r2SCAN and r2SCAN+rVV10 gives CaBr2·6H2O (P321) a max. EO coefficient r$_{ij}$ of 1.14 pm/V, a maximum n³r of 4.71 pm/V and a largest electro-optic n³r normalised to the permittivity along the field of 0.87 pm/V.
r2SCAN+U and HSE06 predicts that Cr$_{4}$OF$_{11}$ (P1, no. 1) has an electronic dielectric constant of 2.97, an ionic dielectric constant of 3.14, a refraction index of 1.72, a birefringence Δn of 0.243, a reflectance R (hν < E$_{g}$) of 0.070 and an electronic dipole polarizability of 17.3 Å³ per formula unit.
HSE06 + spin-orbit coupling predicts that electron carriers in Te$_{3}$SeO$_{8}$ (P$\bar{1}$, no. 2) has a maximum PF/τ at 300 K of 5.4 ×10¹⁰ W/(m K² s), a maximum PF/τ at 600 K of 13 ×10¹⁰ W/(m K² s) and a maximum PF/τ at 900 K of 16 ×10¹⁰ W/(m K² s).
r2SCAN + spin-orbit coupling gives holes in Pd3Bi2S2 (C2/m) (remark: The undoped crystal's own electrons and holes change the coefficient by 10 μV/K or more up to 10²¹ per cm³ at 300 K, up to 10²¹ at 600 K and up to 10²¹ at 900 K, and the second set's often at heavier doping and lower temperature too. Those values, of which some even have their sign reversed, hang on the overlap, and on giving electrons and holes the same relaxation time. r2SCAN can close a real gap. HSE06 gives these bands no gap) a thermoelectric power at 900 K and a carrier density of 1e+18 cm⁻³ of -15 μV K⁻¹, a thermoelectric power at 900 K and a carrier density of 1e+19 cm⁻³ of -15 μV K⁻¹, a thermoelectric power at 900 K and a carrier density of 1e+20 cm⁻³ of -16 μV K⁻¹ and a thermoelectric power at 900 K and a carrier density of 1e+21 cm⁻³ of -21 μV K⁻¹.
PBEsol + spin-orbit coupling gives FeSi-type GaPt an EPC constant λ of 0.22, a Σλ_ν/λ for the three lowest phonon branches (ν = 1–3) of 23 %, a superconducting T$_{c}$ of 0.00 K, an anisotropic superconducting transition temperature of 0.00 K, an electronic specific heat coefficient γ including electron-phonon enhancement of 1.2 mJ/(K² mol of formula units) and a Fermi-level density of states g(E$_{F}$) summed over spin of 0.21 per eV per atom. In experiments on it, the superconducting temperature is 1.74 K (B20).
HSE06 + spin-orbit coupling gives In$_{3}$AsSe$_{3}$ (Cm, no. 8) an undoped electrical conductivity over relaxation time along the best-conducting direction at 600 K of 0.0013 ×10¹⁸ per Ω m s, an undoped electrical conductivity over relaxation time along the best-conducting direction at 900 K of 0.042 ×10¹⁸ per Ω m s, an undoped electrical conductivity over relaxation time along the second principal axis at 600 K of 0.00091 ×10¹⁸ per Ω m s, an undoped electrical conductivity over relaxation time along the second principal axis at 900 K of 0.029 ×10¹⁸ per Ω m s, an undoped σ/τ along the least conducting axis at 600 K of 0.00067 ×10¹⁸ per Ω m s and an undoped σ/τ along the least conducting axis at 900 K of 0.021 ×10¹⁸ per Ω m s.
r2SCAN+U gives Sr2YMoO6 (C2/m) a formation energy from the elements of -3.07 eV atom⁻¹.
r²SCAN gives TbZnSn (P63/mmc) a (1/ρ)(dρ/dT) at 300 K of 0.35 % per K, an electrical resistivity at 77 K of 5.6 uOhm cm, a 8 nm wire resistivity at 300 K along the best of three axes of 63 uOhm cm, a current-weighted electron mean free path at 300 K of 18 nm, a Drude lifetime τ$_{D}$ at T = 300 K of 30 fs and an electronic thermal conductivity LσT at 300 K (Wiedemann–Franz) of 24 W m⁻¹ K⁻¹.